First-principles data

formula  symmetry  system  theory  remark  result
reduced-density amorphous InGaZnO4 (ρ = 4.75 g cm⁻³)  -  11 non-hydroxyl O atoms (those within 4 Å of the defect) at interstitial H (charge -1; as a hydroxyl; nearest metals Ga at 2.4 Å, In at 2.5 Å, Zn at 2.7 Å, In at 2.9 Å and In at 3.0 Å)  r2SCAN  not checked against measurements; a learned potential made the glass; metals trap two of the electrons, and in HSE06 such forms are almost never as stable as charge +1; without the cell's charged background, about 0.2 eV higher per unit of positive charge  average initial-state O 1s BE shift vs. the same atoms in the defect-free cell -0.14 eV
reaction CNH2* → NH2* + C* on Si-terminated TiSi(210) (axes b < c < a)  -  -  r²SCAN+rVV10//rev-vdW-DF2  the same calculation in rev-vdW-DF2 missed its lab check  activation energy from the adsorbed reactant 1.84 eV
amorphous Al2O3 film surface with an areal OH density of 7.2/nm²  -  trimethylaluminium adsorbed on a full inhibitor layer of bis(dimethylamino)dimethylsilane (bound by SiMe2(NMe2)2 + H* → SiC4H12N* + C2H7N; 1.8 per nm²), less one molecule per cell,, A = 1.11 nm² per cell  rev-vdW-DF2//r²SCAN+rVV10  not checked against measurements; includes a rearrangement of the surface; one patch of a glass that a learned potential made; the slab has a lower form  E_ads of the molecule (negative = bound) -1.57 eV
the aqueous cleavage of the Ge-H bond of Ge(SiH3)3-H (a cluster model of SiGe) by HF  -  3 further explicit waters, etchant at 1 mol/L, direct path with no adduct  ωB97M-V/SMD//B3LYP-D4  this method missed its lab check; the change with temperature is unreliable; ωB97M-V's barriers for Ge and SiGe are far above those from measured etch rates  largest free energy barrier at 80 °C measured from the reactants or any preceding minimum 157.4 kJ mol⁻¹; log10 of the Eyring rate constant per bond (s⁻¹) at 80 °C and 1 M etchant -10.4
GaN(10-10) passivated with one OH group on every outermost Ga and one H atom on every outermost N  -  band of the antisymmetric Ga-N stretch of NH bonded to three Ga (mixed with the skeletal bend at NH bonded to three Ga; skeletal bend at Ga bonded to three N and O; 11 modes per cell), in-plane cell area of 1.0 nm²  rev-vdW-DF2  less sure, as it couples to atoms that were held  mean harmonic wavenumber weighted by IR intensity 576 1/cm
C14 Laves phase CsNa2  P63/mmc  r²SCAN geometry  HSE06 + Boltzmann transport with a constant mean free path  not checked against measurements  relative resistivity change in a transverse magnetic field (orbital effect, averaged over three axes, B times mean free path of 100 T nm) 3.2 %; relative resistivity change in a transverse magnetic field (orbital effect, averaged over three axes, B times mean free path of 1000 T nm) 73 %; longitudinal orbital MR (three-axis average, field × mean free path = 100 T nm) 0.92 %; longitudinal orbital MR (three-axis average, field × mean free path = 1000 T nm) 11 %
LiRhIn2  Fm-3m  r²SCAN geometry  PBEsol + Boltzmann transport with a constant mean free path  not checked against measurements  relative resistivity change in a transverse magnetic field (orbital effect, averaged over three axes, B times mean free path of 100 T nm) 0.56 %; relative resistivity change in a transverse magnetic field (orbital effect, averaged over three axes, B times mean free path of 1000 T nm) 16 %; longitudinal orbital MR (three-axis average, field × mean free path = 100 T nm) 0.28 %; longitudinal orbital MR (three-axis average, field × mean free path = 1000 T nm) 10 %
low-density amorphous SiO2 network  -  one Kr atom, single-cell bottleneck in a ring containing 10 silicon and 10 oxygen atoms, center-to-nearest-atom distance 2.87 Å in the pristine glass, closest approach 3.01 Å between Kr and O  PBE0-D3(BJ) on r²SCAN+rVV10 geometries  not checked against measurements; the glass is a bond-switching model  activation energy for permeation, from the gas phase to the top of the easiest path through the glass 0.02 eV; diffusion barrier (highest point on the lowest-barrier path through the glass, relative to the lowest-energy site) 0.32 eV
diamond cubic Si  -  Ge-Co pair (Ge_Si–Co_i), charge +1, spin 1, about C2v symmetry, nucleus: Si with 4 Si at 2.35 to 2.36 Å, 4.52 Å from the atom with the most spin, mean of 4 alike  PBEsol on HSE06 geometries  the isotropic part lacks core polarization  ²⁹Si isotropic hyperfine coupling constant -3.31 MHz; ²⁹Si anisotropic hyperfine parameter b (with A∥ = a + 2b) -1.03 MHz
Ge–H oxidation reaction between the germanium model cluster Ge(GeH3)3-H and H2O2 in water  -  etchant conc. 1 M, single-step oxidation, 3 added explicit H₂O  LC-ωPBE-D3(BJ)/SMD//B3LYP-D4  this method missed its lab check  Gibbs free energy of the reactant complex relative to the separated reactants at 25 °C 26.4 kJ mol⁻¹; Gibbs energy of activation Δ‡G from separate reactants (T = 25 °C, making Ge–O and H–O, breaking Ge–H and O–O, transferring 4 H) 173.3 kJ mol⁻¹; G(product complex) − G(separated reactants) at 25 °C -335.4 kJ mol⁻¹
unpassivated clean GaAs(110) surface  -  reaction CBr4(g) → CBr3* + Br* (dissociative adsorption; CBr3 goes to the As atom and Br to the Ga atom) at two bonded surface atoms (bare Ga and bare As), A = 1.35 nm² per surface cell  ωB97M-V//r²SCAN+rVV10  not checked against measurements  ΔE_rxn from the separated reactants to the product -2.44 eV
substitutional Nb on the Mo site next to Te vacancy in freestanding 2H-MoTe2 monolayer  -  -  r²SCAN+rVV10  -  stable charge state at midgap Fermi level -1 e
amorphous Si2N2O with 1.7 NH2, 3.4 OH and 3.4 NH per nm²  -  -  r²SCAN on r²SCAN+rVV10 geometries  one small patch, and a learned potential made the glass; the surface is metastable, as it has a lower form  ε_∞,⊥ (thin-slab center, field along the surface normal) 3.4
bare monoclinic HfO2(-111)  -  N atom (in C9H17HfN2; bonded to 2 C and Hf, and to Hf of the surface; one of 2 alike) of the adsorbed product of the step HfCp(NMe2)3 → Hf(C5H5)(NMe2)2* + NMe2*, coverage 0.76 per nm²  r²SCAN on r²SCAN+rVV10 geometries  the product may have lower forms  N Bader charge (ground state) -1.31 e; Bader charge on N in the core-hole state, including the charge of the hole -1.22 e; increase in the adsorbate's Bader electron population with the core hole (an overestimate of the charge transfer) 0.23; difference between the highest and lowest initial-state N 1s shifts of like atoms 0.33 eV
second transition state in the aqueous oxidation of the Si-Si bond of SiH(OH)-SiH2 in the ring SiH(OH)(SiH2)4 (a cluster model of amorphous silicon) by peracetic acid  -  3 further explicit waters, etchant at 1 mol/L, multistep oxidation; at this point: Si-O forms, Si-Si breaks and O-O breaks  ωB97M-V/SMD//B3LYP-D4  -  Wiberg bond index (WBI) for the Si-Si bond to the departing group 0.78; IAO partial charge of the central Si 0.86 e; leaving-silicon IAO charge 0.16 e
interstitial P in amorphous Ti37Al27C36  -  inserted into the largest voids, then relaxed, average over sites  r2SCAN  a learned potential made the glass  μ(P) at the equilibrium site 0.0 Bohr magnetons; nearest-neighbour distance from P at its equilibrium position 2.27 Å
GeSi3  P-4m2  Nb on Si's site, an ordered alloy, on the 2g site with 2 Si + 2 Ge neighbours at a mean 2.38 Å  r²SCAN with HSE06 band edges  a charge may not be stable; this method missed its lab check on levels  E_ZPL (electron capture, initial charge +1) 0.52 eV; Franck–Condon relaxation energy on electron trapping by the +1 charge state 0.18 eV; average vibrational quantum for electron capture by a centre of charge +1 23 meV; lower limit of the Huang-Rhys parameter for electron capture at q = +1 8.0; classical electron capture barrier for charge state +1 0.15 eV; emission FWHM at room temperature for electron capture in charge state +1 0.24 eV
5-layer stack of BN in Ab Ca Ac Ba Ab stacking  -  anion positions in capital letters, lowest atomic plane first  optB86b-vdW  not checked against measurements  lattice constant (fixed at the monolayer value) 2.510 Å; interlayer binding energy per van der Waals gap 25.45 meV/Å^2; dipole potential step (upper vacuum relative to lower vacuum) -290.8 mV; perpendicular 2D polarization P_⊥ (positive from bottom to top) -2.575 pC/m
In-Zn-O in the amorphous phase (In:Zn at. ratio 1:1)  -  Zn atom (bonded to 4 O; 3.93 Å from the defect) at an O vacancy holding one H (charge +1; as H on metal; the missing O was bonded to 4 In; nearest metals In at 2.1 Å, In at 2.2 Å, In at 2.8 Å, Zn at 3.2 Å and In at 3.2 Å)  HSE06 on r²SCAN geometries  such values missed their lab check; a learned potential made the glass; includes a lasting rearrangement of the glass  nuclear quadrupole coupling constant C_Q of ⁶⁷Zn 28.2 MHz
La interstitial in carbon-doped oxide (SiCOH) with CH3:Si = 2:3  -  charge state +1, E_F at midgap, averaged over the lowest-energy site of each cell  HSE06 on r²SCAN geometries  not checked against measurements; the glass is a bond-switching model  solution energy with a gas-phase La atom as reference -4.84 eV
gas-phase ion-pair formation e⁻ + GaMe2(iPr) → GaMe2⁺ + iPr⁻ + e⁻  -  -  ωB97M-V//ωB97X-D3(BJ)  not checked against measurements  E_th (thermochemical, 0 K) 8.99 eV
Al(CH3)3I adsorbate on Mo(110)  -  -  optB88-vdW//rev-vdW-DF2  the same calculation in rev-vdW-DF2 missed its lab check; an adsorbate has partly split; a pose with a barely broken bond is lower; some starts fell apart, so it may be short-lived  formation energy referenced to solid Al and gas-phase CH4, HI and H2 -1.49 eV
the aqueous conversion of [Pd(SO4)(H2O)3] (square planar, singlet, ligand bound by 1 sulfuryl O) to [Pd(SO4)(H2O)2] (square planar, singlet, ligand bound by 2 sulfuryl O)  -  balanced by liquid water; ligand, in any protonation state: sulfate  LC-ωPBE-D3(BJ)/SMD//B3LYP-D4 with no outer waters  not checked against measurements  ΔG°(25 °C) -1.4 kJ mol⁻¹
zinc-blende ZnS(110), with one H2S for each top Zn, a third of them split into SH and H  -  Mo atom (in ClMoO2; bonded to 2 O and Cl, and to S of the surface) of the adsorbed product of the step S-H* + MoO2Cl2 → S-MoO2Cl* + HCl, coverage 0.82 per nm²  r²SCAN+rVV10  the surface is metastable, as it has a lower form; the product may have lower forms  distance from Mo to its nearest bonded O neighbour 1.68 Å; maximum Mo–O bond length 1.71 Å; bonded Mo–Cl distance 2.27 Å; bond length between adsorbate Mo and surface S 2.25 Å; vertical position with respect to the top non-H surface atom prior to adsorption 1.5 Å